tetragonal (P42/nmc) HfO2 with La on 12.5% of the cation sites and compensating vacancies on 3.12% of the O sites, with the dopants filling adjacent cation planes in turn, normal to the polar phase's a axis (stress-free, Hf28La4O62 cell) was studied in HSE06 (remark: not checked against measurements; the tetragonal cell is distorted, and is tetragonal only on average), where its mean optical permittivity equals 4.36.

perovskite SrTiO3 with 4 Ca for Sr and 4 Hf for Ti in 8 formula units (one quasi-random cell, stress-free, space group P1, pseudocubic axes a ≤ b ≤ c, single domain at 0 K and fixed strain) was studied in PBEsol (remark: the same calculation in r2SCAN+rVV10 missed its lab check; the perovskite cell's tilts and polarity may come from its cation order; the cell is polar, so this may be a frozen ferroelectric's response; omits the quantum motion that keeps real SrTiO3 non-polar), where its mean static permittivity equals 60.0, its static permittivity along a equals 78.2, its static permittivity along b equals 51.5 and its static permittivity along c equals 50.3.

Within DD-r2SCAN, a substitutional As impurity at the Al site (As<sub>Al</sub>) in corundum (Al<sub>2</sub>O<sub>3</sub>) (μ<sub>tot</sub>(q = -3) = 1 μB, μ<sub>tot</sub>(q = -4) = 0 μB, q = -4 in a metastable atomic configuration) (remark: one charge is never the lowest (negative U); an unsure charge correction) is found to have a mass-weighted displacement ΔQ between the charge states (-3/-4) of 3.10 amu^½ Å and a largest displacement of an atom between the charge states (-3/-4) of 0.24 Å.

Within ωB97M-V//ωB97X-D3(BJ), the gas-phase dissociation CrO2(OH)(OtBu)⁺ → CrO(OH)(OtBu) + O⁺ (remark: not checked against measurements; the double hybrid and the other functionals disagree; the ion is at best metastable) is found to have a dissociation energy at 0 K of 8.00 eV.

A neutral Sb atom on N's site in clean (11-20) AlN (1.07 nm² supercell) was studied in r2SCAN+rVV10, where its mean length of the Sb atom's bonds to the host (in the fifth atomic layer) equals 2.52 Å.

a single adsorbed nickel atom on (111)-oriented gold strained 1.5% in biaxial tension was studied in RPBE (remark: not checked against measurements), where its hopping diffusion barrier in the easiest direction equals 0.119 eV and its barrier for exchange with a surface atom equals 0.420 eV.

A surface O atom (bonded to Hf, and to Ta of the adsorbate; 0.1 Å below the adsorbate-free surface's top heavy atom) beside the adsorbed product of the step O-H* + TaCl5 → O-TaCl4* + HCl on amorphous HfO<sub>2</sub> surface at a coverage of 6.7 OH per nm² (coverage 0.84 × 10¹⁴ cm⁻²) was studied in r2SCAN+rVV10 (remark: one small patch, and a learned potential made the glass; the product may have lower forms), where its bond length O-Hf equals 2.10 Å and its bond length O-Ta (to the adsorbate) equals 1.81 Å.

gaseous GeH(NMe2)2 (name: bis(dimethylamido)hydridogermanium) was studied in CCSD(T)//ωB97X-D3(BJ) (remark: not checked against measurements), where its vertical ionization energy equals 6.55 eV, its adiabatic ionization energy equals 5.76 eV, its vertical electron affinity equals 0.80 eV, its adiabatic electron affinity equals 1.68 eV and its anion vertical detachment energy equals 2.66 eV.

Within ωB97X-D3(BJ), the reactant complex of the gas-phase protolysis Ni(EtCp)2 + N2H4 → Ni(NH2NH)(EtCp) + EtCpH (triplet; EtCpH: 1-ethylcyclopentadiene) is found to have an entropy at 298 K and 1 bar relative to the separated reactants of -141.7 J/(mol K), a total Hirshfeld charge on the first reactant's atoms of -0.01 e and a net spin population on the first reactant's atoms of 2.00.

Within HSE06 on r2SCAN geometries, an In atom (bonded to 6 O; 3.79 Å from the defect) at interstitial H (charge +1; as a hydroxyl; nearest metals In at 2.4 Å, In at 2.4 Å, In at 2.8 Å, In at 2.9 Å and In at 2.9 Å) in a-In-Ga-O (cation ratio In:Ga = 3:1) (remark: such values missed their lab check, which had only other elements; a learned potential made the glass) is found to have a quadrupole coupling C_Q of ¹¹⁵In of -354 MHz.

Within B3LYP-D4/C-PCM, the breaking of the Si-Ge bond in a cluster model of SiGe, Si(GeH<sub>3</sub>)(OH)<sub>2</sub>-GeH<sub>3</sub>, on reaction with F⁻ in the aqueous phase (etchant at 1 mol/L, no additional explicit waters, associative path) (remark: this method missed its lab check; with so few waters the barrier may be far off; ωB97M-V's barriers for Ge and SiGe are far above those from measured etch rates) is found to have a Gibbs energy rise at 25 °C (between the two points that set ωB97M-V's barrier) of 35.0 kJ/mol.

Within r2SCAN on HSE06 geometries, Si on Hf's site next to Ti on Hf's site in HfSiO4 (I41/amd) (charge +1, spin 1/2, about C1 symmetry, nucleus: O with 1 Si at 1.68 Å and 1 Hf at 2.16 Å, with the most spin) is found to have a quadrupole coupling eQVzz/h of ¹⁷O of -10.5 MHz and a net spin on the atom (in its Voronoi cell) of 0.659 electrons.

A Ga atom (with a share of the trapped electrons; neighbours O at 1.84, 1.89 and 1.94 Å; nearest metal Ga at 2.47 Å; 4.33 Å from the defect) at interstitial H (charge -1; as a hydroxyl; nearest metals Zn at 2.4 Å, Zn at 2.5 Å, Ga at 2.6 Å, Zn at 2.7 Å and Ga at 2.9 Å) in a-Ga-Zn-O (cation ratio Ga:Zn = 1:1) was studied in HSE06 ΔSCF on r2SCAN geometries (remark: not checked against measurements; a learned potential made the glass; metals trap two of the electrons; without the cell's charged background, about 0.2 eV higher per unit of positive charge), where its core-level Ga 2p binding-energy shift (relative to its element's mean in the defect-free film) equals -0.74 eV.

Cr migration by the vacancy mechanism in Mo3Al (Pm-3n) (on Mo's site, paired with a vacancy of Mo) was studied in PBEsol on r2SCAN geometries, where its magnetic moment of Cr (at the transition state) equals 0 μB.

Within HSE06 ΔSCF, a C atom (bonded to 3 Si at 1.79 to 1.80 Å; 1.7 Å from the defect's centre; 0.4 Å into the 4H-SiC from the interface) at interstitial H (charge -1; 1.2 Å into the amorphous SiO2 from the interface) in a stack of 4H-SiC(1-100) with an overlayer of SiO<sub>2</sub> (remark: atoms' shifts narrowly missed their lab check; one small model of the interface; its carriers may lie in a trap of the stack's own; the H stays a proton, with its electrons on the stack's own atoms) is found to have a core-level C 1s binding-energy shift (relative to the same atom without the defect) of -3.69 eV.

Within transition-state theory with Eckart tunneling on r2SCAN-D4//ωB97X-D3(BJ), the gas-phase protolysis Rh(CH2CHCHCH2)Cp + CH<sub>3</sub>CH<sub>2</sub>OH → Rh(CH<sub>2</sub>CHCHCH<sub>2</sub>)(CH<sub>3</sub>CH<sub>2</sub>O) + CpH (remark: the same calculation in ωB97M-V missed its lab check on rates) is found to have a log10 of the rate constant in cm³ molecule⁻¹ s⁻¹ (100 °C, high-pressure limit) of -30.9, a log10 of the rate constant in cm³ molecule⁻¹ s⁻¹ (200 °C, high-pressure limit) of -26.8, a log10 of the rate constant in cm³ molecule⁻¹ s⁻¹ (300 °C, high-pressure limit) of -24.6 and a log10 of the rate constant in cm³ molecule⁻¹ s⁻¹ (400 °C, high-pressure limit) of -23.1.

Within r2SCAN, a substitutional P impurity at the Se site neighboring a substitutional O impurity at the Se site (P<sub>Se</sub>–O<sub>Se</sub>) in 2H-WSe<sub>2</sub> (2H polytype, lattice parameters from experiment, C3v defect in the -1 charge state) is found to have a mean distance from O to 3 W neighbours (for the defect's O) of 2.070 Å, a mean distance from P to 3 W neighbours (for the defect's P) of 2.434 Å and a net spin moment of 0 μB.

H abstraction from CH<sub>3</sub>OH* by Me-amd* yielding CH<sub>3</sub>O* and HMe-amd* on the (0001) surface of cobalt (HMe-amd: N,N'-dimethylacetamidine, Me-amd: N,N'-dimethylacetamidinate) was studied in RPBE//rev-vdW-DF2, where its activation barrier from the separately adsorbed reactants equals 0.34 eV.

Within r2SCAN, vacancy-mediated Zn diffusion in Ni<sub>3</sub>Si (No. 221) (Ni-site substitutional–vacancy pair, vacancy also on the Ni site) is found to have a Bader charge of Zn (at the transition state) of 0.23 e, a magnetic moment of Zn (at the transition state) of 0 μB, a relaxation volume (at the transition state) of 1.8 Å³, a shortest Zn-Ni distance (at the transition state) of 2.32 Å and a shortest Zn-Si distance (at the transition state) of 2.55 Å.

Within HSE06, Co on Ti's site in tetragonal SrTiO3 (I4/mcm) (charge -1, spin 2, about C1 symmetry) (remark: the ground state is unsure; some of the distortion may be the host's own) is found to have a net spin on all the Co atoms of 3.19 electrons, a net spin on all the O atoms of 0.74 electrons, a net spin on all the Sr atoms of -0.01 electrons and a net spin on all the Ti atoms of 0.08 electrons.

Within binary-encounter-Bethe (BEB) theory on G0W0 levels//ωB97X-D3(BJ), gaseous TaF5(OH2) (name: aquapentafluorotantalum) (remark: not checked against measurements) is found to have a peak total electron-impact ionization cross section of 12.0 Å² and an electron energy at the peak of the ionization cross section of 112 eV.

Within harmonic transition-state theory on RPBE//rev-vdW-DF2, the reaction MoO2(acac)2* → MoO2(acac)* + acac* on Mo(110) precovered with 4.6 NH per nm² (1.75 nm² cell, acac: acetylacetonate) (remark: only an estimate, as no saddle converged; may be too fast, as any rise to the separated fragments isn't counted) is found to have a log10 of the forward rate constant in s⁻¹ (200 °C) of -0.1, a log10 of the forward rate constant in s⁻¹ (300 °C) of 2.4, a log10 of the forward rate constant in s⁻¹ (400 °C) of 4.1 and a log10 of the reaction probability per collision from the gas (300 °C, if the layer doesn't block it) of -2.8.

the gas-phase reaction Cr(CO)5(NMe3) → Cr(CO)5 + NMe3 was studied in a collision-limit estimate on r2SCAN-D4//PBE0-D3(BJ) (remark: not checked against measurements), where its log10 of an upper bound on the high-pressure rate constant in s⁻¹ (200 °C) equals 4.1, its log10 of an upper bound on the high-pressure rate constant in s⁻¹ (300 °C) equals 6.6 and its log10 of an upper bound on the high-pressure rate constant in s⁻¹ (400 °C) equals 8.3.

A N vacancy neighboring a substitutional Mg impurity at the B site (V<sub>N</sub>–Mg<sub>B</sub>) in hexagonal BN (at the measured lattice, charge +1, spin 1/2, about Cs symmetry, nucleus: Mg with 3 N at 1.98 to 2.19 Å, part of the defect, 1.98 Å from the atom with the most spin) was studied in HSE06 (remark: the isotropic part lacks core polarization), where its principal ²⁵Mg hyperfine value (smallest in size) equals 9.60 MHz, its principal ²⁵Mg hyperfine value (middle in size) equals 12.1 MHz and its principal ²⁵Mg hyperfine value (largest in size) equals 12.5 MHz.